DFT results

compound, functional, interface energy [J/m²]
film of MgPd on Ge(111), r2SCAN meta-GGA, 0.60
"film of Er₃Si₅ on Si(110), with Al segregated at the interface", r2SCAN meta-GGA, 0.59
film of ZrRu on GaN(0001), r2SCAN meta-GGA, 1.38
film of Y₃Si₅ on AlP(001), r2SCAN meta-GGA, 0.29
PtGe2 on AlGaN2(000-1), r2SCAN meta-GGA, 1.64
film of WRh₃ on AlP(110), r2SCAN meta-GGA, 0.92
film of K on InGaAs₂(110), r2SCAN meta-GGA, -0.45
film of TaMoN on SiGe(110), r2SCAN meta-GGA, 0.44
film of TiAl on AlGaSb₂(110), r2SCAN meta-GGA, 0.94
"film of Y₅Si₃ on Si(100), with Zn segregated at the interface", r2SCAN meta-GGA, 0.24
"film of Ru₂Si on Si(111), with Au segregated at the interface", r2SCAN meta-GGA, 0.21
Pt2Ga3 on O-terminated diamond(110), r2SCAN meta-GGA, 0.51
film of PtGe₂ on Ge(111), r2SCAN meta-GGA, 0.94
film of Er₃Si₅ on InAlP₂(110), r2SCAN meta-GGA, -0.18
film of Hf₅Sn₃ on ZnO(0001), r2SCAN meta-GGA, -2.61
film of MoPt₂Si₃ on Si(110), r2SCAN meta-GGA, 0.95